First-principles data

hexagonal As1 H2 Ni1 Sr1 [P63/mmc] was studied in r²SCAN, where its calculated band gap equals 0.0 eV.
antifluorite Rb2Se [Fm-3m] was studied in HSE, where its calculated band gap equals 2.7 eV.